First-principles data

Calculations on random substitution of nickel by platinum in NiAl [Pm-3m] (25.0 defects per 100 lattice sites, i.e. 50% of the Ni sublattice) with DFT (PBEsol) yield a closest Ni···Ni contact of 2.83 Å, a closest Ni···Pt contact of 2.81 Å, a closest Ni···Al contact of 2.41 Å, a closest Pt···Pt contact of 2.86 Å, a closest Pt···Al contact of 2.50 Å and a closest Al···Al contact of 2.67 Å.